We ran r²SCAN on the substitutional-interstitial Ti-H pair (Ti on the Ru site) in Ru in P6_3/mmc (96-site supercell, 1.98 Å apart, sharing 4 host neighbours, H beside 5 Ru) (remark: not checked against measurements) and found that its binding energy (positive for attraction) is 0.171 eV.